Simulation summary

HSEsol gives a (112̄0)-oriented surface of LaIrZn in #187 (film 10.8 angstroms in thickness) a density of electronic states g(E) within roughly 0.2 eV on either side of the Fermi level of 0.383 states/eV per atom.